First-principles data

compound & symmetry & case & method & remark & result \\
\hline
RuCo$_{3}$GeSi$_{3}$ & #146 & -0.75% biaxial strain in the (0001) plane & PET-OMat-S (machine-learned potential) & - & energy relative to the unstrained structure 1.466 meV per atom; average in-plane normal stress (+ tensile, − compressive) -2.653 GPa \\
PbCdSSe & #160 & +1% biaxial strain in the (11-20) plane & PET-OMAD-S (machine-learned potential) & - & energy relative to the unstrained structure 1.325 meV per atom; average in-plane normal stress (+ tensile, − compressive) 0.863 GPa \\
Ni6MnO8 & R-3m & +1% biaxial strain in the (0001) plane, other dimensions held & PET-OMat-S (machine-learned potential) & - & energy relative to the unstrained structure 2.350 meV per atom; average in-plane normal stress (+ tensile, − compressive) 3.659 GPa \\
Li7Mg & P-6m2 & +1.6% biaxial strain in the (0001) plane & MACE-MPA-0 (machine-learned potential) & - & energy relative to the unstrained structure 1.067 meV per atom; average in-plane normal stress (+ tensile, − compressive) 0.529 GPa \\
18R-ZnS & #160 & +1% biaxial strain in the (0001) plane & PET-MAD-S 1.6 (machine-learned potential) & - & energy relative to the unstrained structure 1.797 meV per atom; average in-plane normal stress (+ tensile, − compressive) 1.470 GPa \\
titanium molybdenum nitride (TiMoN$_{2}$) & #174 & -1% uniaxial strain along [11-20] & PBE & - & energy relative to the unstrained structure 1.169 meV per atom; uniaxial stress σ (positive in tension) -3.451 GPa \\
ordered In$_{0.625}$Sc$_{0.375}$N & #35 & -0.75% biaxial strain in the (010) plane & CHGNet 0.3.0+D3(BJ) (machine-learned potential) & - & energy relative to the unstrained structure 0.640 meV per atom; average in-plane normal stress (+ tensile, − compressive) -0.832 GPa \\
Na-Ga compound Na$_{9}$Ga$_{4}$ & #63 & +2% biaxial strain in the (001) plane & PBEsol & - & energy relative to the unstrained structure 2.821 meV per atom; average in-plane normal stress (+ tensile, − compressive) 0.834 GPa \\
ordered InSb$_{0.25}$As$_{0.75}$ & #156 & -0.8% biaxial strain in the (0001) plane & PBEsol & - & energy relative to the unstrained structure 1.254 meV per atom; average in-plane normal stress (+ tensile, − compressive) -0.855 GPa \\
mercury aluminum gallium sulfide (HgAlGaS$_{4}$) & #3 & +3% shear strain between [010] and [100] & MACE-MPA-0 (machine-learned potential) & - & energy relative to the unstrained structure 2.059 meV per atom; shear stress τ 0.930 GPa \\
Ba2SrTi3O9 & Cmmm & +2.4% uniaxial strain along [100], other dimensions held & PBE & - & energy relative to the unstrained structure 6.602 meV per atom; uniaxial stress σ (positive in tension) 7.016 GPa \\
titanium oxide (TiO$_{2}$) & #180 & +4.5% shear strain between [1-100] and [11-20] & Buckingham (force field) & - & energy relative to the unstrained structure 1.705 meV per atom; shear stress τ 0.570 GPa \\
Zr4CdAlC2 & P-6m2 & -0.75% biaxial strain in the (0001) plane & PET-OMAD-S (machine-learned potential) & - & energy relative to the unstrained structure 1.492 meV per atom; average in-plane normal stress (+ tensile, − compressive) -1.827 GPa \\
gold lead phosphide (Au$_{2}$PbP$_{2}$) & #63 & +1.5% biaxial strain in the (010) plane & PET-OMat-S (machine-learned potential) & - & energy relative to the unstrained structure 4.333 meV per atom; average in-plane normal stress (+ tensile, − compressive) 2.089 GPa \\
beryllium cobalt oxide (BeCo$_{2}$O$_{3}$) & #44 & -3% biaxial strain in the (001) plane & SevenNet-l3i5 (machine-learned potential) & - & energy relative to the unstrained structure 5.503 meV per atom; average in-plane normal stress (+ tensile, − compressive) -2.921 GPa \\
beta-Ge$_{3}$N$_{4}$ & #176 & +1.6% uniaxial strain along [0001] & PBE & - & energy relative to the unstrained structure 3.468 meV per atom; uniaxial stress σ (positive in tension) 5.376 GPa \\
Ta$_{2}$Se$_{8}$I & #97 & +0.8% biaxial strain in the (001) plane & PBE & - & energy relative to the unstrained structure 0.064 meV per atom; average in-plane normal stress (+ tensile, − compressive) 0.269 GPa \\
h-MgO & #194 & -1.6% biaxial strain in the (11-20) plane & PBE & - & energy relative to the unstrained structure 3.485 meV per atom; average in-plane normal stress (+ tensile, − compressive) -2.946 GPa \\
ordered In$_{0.375}$Ga$_{0.375}$Al$_{0.25}$As & #156 & -2.4% biaxial strain in the (0001) plane & PET-OMat-S (machine-learned potential) & - & energy relative to the unstrained structure 11.94 meV per atom; average in-plane normal stress (+ tensile, − compressive) -3.188 GPa \\
ordered InP$_{0.5}$As$_{0.5}$ & #122 & +0.5% uniaxial strain along [001] & PBE & - & energy relative to the unstrained structure 0.083 meV per atom; uniaxial stress σ (positive in tension) 0.243 GPa \\
lanthanum gallium aluminum arsenide (La$_{2}$GaAl$_{2}$As) & #44 & +2.4% biaxial strain in the (001) plane, other dimensions held & PET-OMat-S (machine-learned potential) & - & energy relative to the unstrained structure 11.40 meV per atom; average in-plane normal stress (+ tensile, − compressive) 3.000 GPa \\
α-Si$_{3}$N$_{4}$ & #159 & +1.6% biaxial strain in the (11-20) plane & PBE & doubtful & energy relative to the unstrained structure 7.468 meV per atom \\
titanium vanadium niobium oxide (TiV$_{2}$NbO$_{8}$) & #65 & +1.2% biaxial strain in the (100) plane & MACE-MPA-0 (machine-learned potential) & - & energy relative to the unstrained structure 4.039 meV per atom; average in-plane normal stress (+ tensile, − compressive) 4.740 GPa \\
lanthanum yttrium oxide (LaYO$_{3}$) & #156 & +3% biaxial strain in the (0001) plane & vdW-DF-cx & - & energy relative to the unstrained structure 19.77 meV per atom; average in-plane normal stress (+ tensile, − compressive) 6.792 GPa \\
Li$_{4}$NH & #88 & +1% biaxial strain in the (100) plane & MACE-MPA-0 (machine-learned potential) & - & energy relative to the unstrained structure -1.841 meV per atom; average in-plane normal stress (+ tensile, − compressive) 0.546 GPa \\
ordered In$_{0.8}$Al$_{0.2}$P$_{0.6}$As$_{0.4}$ & #160 & -1.6% biaxial strain in the (0001) plane & GFN1-xTB (tight binding) & - & energy relative to the unstrained structure 4.644 meV per atom; average in-plane normal stress (+ tensile, − compressive) -1.846 GPa \\
praseodymium nitride (PrN) & #225 & +1% biaxial strain in the (001) plane & SevenNet-0 (machine-learned potential) & - & energy relative to the unstrained structure 2.570 meV per atom; average in-plane normal stress (+ tensile, − compressive) 2.262 GPa \\
In$_{4}$Al$_{2}$P$_{3}$Sb$_{3}$ & #8 & +1.2% uniaxial strain along [100] & PBE & - & energy relative to the unstrained structure 0.845 meV per atom; uniaxial stress σ (positive in tension) 0.794 GPa \\
ordered GaTe$_{0.5}$Se$_{0.5}$ & #156 & +1.6% biaxial strain in the (0001) plane & r²SCAN+D3(BJ) & - & energy relative to the unstrained structure 4.130 meV per atom; average in-plane normal stress (+ tensile, − compressive) 1.602 GPa \\
Mg-Ti-Ni-Bi compound MgTiNi$_{2}$Bi$_{2}$ & #160 & -1% biaxial strain in the (0001) plane & PBEsol & - & energy relative to the unstrained structure 2.333 meV per atom; average in-plane normal stress (+ tensile, − compressive) -1.913 GPa \\
La-Hg compound LaHg$_{2}$ & #191 & -3% biaxial strain in the (0001) plane & LDA & doubtful & energy relative to the unstrained structure 17.48 meV per atom \\
ordered Hg$_{0.5}$Zn$_{0.5}$S & #3 & +2.4% uniaxial strain along [001] & PET-OMAD-S (machine-learned potential) & - & energy relative to the unstrained structure 2.339 meV per atom; uniaxial stress σ (positive in tension) 1.607 GPa \\